Simulation summary

[r2SCAN] TiTaMnIr (space group F-43m), (110)-oriented surface, 4.3 Å thick film (remark: doubtful): work function = 4.5 eV
[rev-vdW-DF2] Ti2SnPtSe8 (space group C2/m), sheet, 1 layer: work function = 5.4 eV
[PBEsol] W2Se3Te, S on the Se site (site 1 of 3) in a sheet, 16.7% S doping (remark: doubtful): work function = 5.1 eV
[LDA] Ti3VC2N2 (space group C2/m), (010)-oriented surface, 6.0 Å thick film: work function = 3.8 eV
[HSE06] CaPdNiP2, (100) film, ≈8 Å thick, Ca → Sr substitution at the outermost Ca sites: work function = 3.5 eV
[r2SCAN+rVV10] ScRu2CoGa4 (space group R-3m), (11-20)-oriented surface, 4.2 Å thick film: work function = 4.0 eV
[HISS+SOC] BaZn2AlGe (space group I4mm), (100)-oriented surface, 8.9 Å thick film: work function = 3.4 eV
[r2SCAN+SOC] Ba2ZnAl (space group R3m), (11-20) surface, 8.9 Å film: work function = 2.6 eV
[PBEsol] Rh5Ni4 (space group I4/mmm), (001)-oriented surface, 3.6 Å thick film: work function = 5.2 eV
[vdW-DF2] TaMoSi, (010) film, thickness ≈ 12 Å, indexed as {100} in the underlying tetragonal cell: work function = 3.8 eV
[HSE06] MnRuNiGa (space group F-43m), (110) surface, 4.1 Å film (remark: doubtful): work function = 4.2 eV
[OFR2] MgNi2P2 (space group I4/mmm), (100)-oriented surface, 7.6 Å thick film: work function = 4.4 eV
[mBEEF] Cu2Al (space group Cmcm), (001) surface, 6.4 Å film: work function = 4.8 eV
[WC] ScZrSi (space group P4/nmm), (100)-oriented surface, 12.0 Å thick film: work function = 2.7 eV
[WC] Cs2Ni3Te4 (space group Fmmm), (110)-oriented surface, 11.4 Å thick film: work function = 2.7 eV
[HSE06] Hf4RuRh3 (space group I4/mmm), (100) surface, 6.8 Å film: work function = 4.2 eV
[HSE12+SOC] Nb2TiSe6, sheet: work function = 5.1 eV
[r2SCAN] HfZrAg2, (110) film, about 7 Å thick, with Ti for the outermost Zr: work function = 4.0 eV
[SCAN+rVV10] TaPt2S3Se3 (space group Cm), sheet, number of layers: 1 (remark: doubtful): work function = 4.7 eV
[r2SCAN] Pd8CuIn2, (100) film, about 13 Å thick (on the ordered crystal's own axes), with Ag for the outermost In: work function = 4.6 eV
[LDA] SbVS4 (space group P2/m), sheet, number of layers: 1: work function = 5.9 eV
[r2SCAN] V2CGe MAX phase, (11-20)-oriented surface, 5.9 Å thick film: work function = 4.2 eV
[r2SCAN+SOC] Pd6AuIn8 (space group R-3), (11-20)-oriented surface, 7.8 Å thick film: work function = 4.4 eV
[r2SCAN] SrCaPtAu, (110) film, ≈8 Å thick, Au → Ag substitution at the outermost Au sites (remark: doubtful: the k-mesh, or the interpolation on it, may be too coarse): work function = 2.8 eV